[DFT-PBEsol] monoclinic GeSn4C (Cm), at 4.5 GPa (remark: without LO-TO splitting): top optical phonon = 632 cm-1
[DFT-r2SCAN] triclinic Hg6S2Te3Se (P1): volume = 31.1 Å³/atom